Computed values

compound  system  method  remark  result
Si-site S complexed with H in the vicinity of the Si(001)–SiO2 interface  4.0 Å into the Si from interface 1  HISS  one site in one model; the same calculation in HSE06 missed its lab check  energy of the +1/0 charge transition level above the valence-band maximum of silicon 1.41 eV
interstitial H near the interfaces of Hf0.5Zr0.5O2 over SiO2 on Si(001)  0.6 Å into the amorphous SiO2 from interface 2, the first interface of SiO2 with Hf0.5Zr0.5O2, bonded to 1 O at charge +1, bonded to 1 Hf at charge -1  TASK  one site in one model; its depth differs with its charge; the same calculation in HSE06 missed its lab check  energy of the +1/-1 charge transition level above the valence-band maximum of silicon 0.04 eV
V_Si near the interface of HfO2/SiO2 on Si(001)  3.0 Å into the Si from interface 1, the upper (001) face of Si against SiO2  TASK  one site in one model; one charge is only metastable; a nearby site is lower; a lower state of another sort isn't counted; the same calculation in HSE06 missed its lab check  energy of the +1/0 charge transition level above the valence-band maximum of silicon -0.15 eV
O vacancy close to the Si(001)/Si4O5N2 interface  4.8 Å into the amorphous Si4O5N2 from interface 2, at a site bonded to 2 Si  r2SCAN meta-GGA  one site in one model; one charge is only metastable; its rebonding leaves an atom further out short of a bond; not converged with the cell's size; the same calculation in HSE06 missed its lab check  energy of the +2/0 charge transition level above the valence-band maximum of silicon -0.47 eV
V_Si near the Al2O3/Si(001) interface  4.6 Å into the Si from interface 2, the lower (001) face of Si against Al2O3, at a site bonded to 4 Si  r2SCAN meta-GGA  one site in one model; one charge is only metastable; the same calculation in HSE06 missed its lab check  energy of the +2/+1 charge transition level above the valence-band maximum of silicon -0.32 eV; energy of the +1/0 charge transition level above the valence-band maximum of silicon -0.08 eV
V_Si near the interface of ZrO2/SiO2 on Si(001)  1.7 Å into the Si from interface 1, the upper (001) face of Si against SiO2, at a site bonded to 4 Si  TASK  one site in one model; a nearby site is lower; a lower state of another sort isn't counted; the defect moves or rebonds away from this site; includes a wider rearrangement of the stack; the same calculation in HSE06 missed its lab check  energy of the +1/0 charge transition level above the valence-band maximum of silicon 0.10 eV
O vacancy near the interface of Al2O3/SiO2 on the (001) surface of Si  2.6 Å into the amorphous SiO2 from interface 4, the lower (001) face of Si against SiO2, at a site bonded to 2 Si  HISS  one site in one model; the defect moves or rebonds away from this site; the same calculation in HSE06 missed its lab check  energy of the +2/0 charge transition level above the valence-band maximum of silicon 0.08 eV
near-interfacial V_N (H added) in Si2N2O/Si(001)  0.2 Å into the Si from interface 1  HISS  one site in one model; one charge is only metastable; the passivant doesn't stay bonded at the defect; the defect moves or rebonds away from this site; includes a wider rearrangement of the stack; its depth differs with its charge; the same calculation in HSE06 missed its lab check  energy of the +2/0 charge transition level above the valence-band maximum of silicon -0.05 eV